Task: estimate the RPBE//rev-vdW-DF2 result for the reaction N2H4* → NH2NH* + H* on Mo(110) precovered with 2.3 (Cp) per nm² (1.75 nm² cell) (remark: the barrier may be too high, as the path starts above the reactants' lowest state; any barrier to entering the layer is left out).
Answer: transition-state level on the energy profile, with the gas-phase reactant as zero 0.58 eV

Task: estimate the optB88-vdW//rev-vdW-DF2 result for the reaction Ru(EtCp)(dmpd)* → Ru(dmpd)* + (EtCp)* on Ru(0001) (dmpd: 2,4-dimethylpentadienyl) (remark: the same calculation in rev-vdW-DF2 missed its lab check; a lower path, on which other bonds change too, may exist; DFT didn't follow the whole path; the saddle is mainly another motion than the bond's breaking).
Answer: transition-state level on the energy profile, with the gas-phase reactant as zero -0.52 eV

Q: What does r2SCAN+rVV10//rev-vdW-DF2 give for the elementary step SiH3F* + * → SiH3* + F* on Rh(111) (remark: the same calculation in rev-vdW-DF2 missed its lab check; it probably has a faster way to split; only an estimate, as no saddle converged; the slab's lower magnetic state isn't used; a reactant or product has no intact minimum)?
A: The transition-state level on the energy profile, with the gas-phase reactant as zero is -0.25 eV.